{"compound": "NdCo₄B₄", "space_group": "P4₂/n", "method": "DFT-r2SCAN", "5d-projected electron count per Nd site in the occupied bands": 2.2, "occupied Nd 5d band center relative to the Fermi level [eV]": -3.70, "3d-projected electron count per Co site in the occupied bands": 7.8, "occupied Co 3d band center relative to the Fermi level [eV]": -2.45, "2p-projected electron count per B site in the occupied bands": 2.6, "occupied B 2p band center relative to the Fermi level [eV]": -4.40}
{"compound": "TaFeCo", "space_group": "Imma", "method": "DFT-r2SCAN", "5d-projected electron count per Ta site in the occupied bands": 4.1, "occupied Ta 5d band center relative to the Fermi level [eV]": -2.65, "3d-projected electron count per Fe site in the occupied bands": 6.7, "occupied Fe 3d band center relative to the Fermi level [eV]": -2.91, "3d-projected electron count per Co site in the occupied bands": 7.8, "occupied Co 3d band center relative to the Fermi level [eV]": -2.54}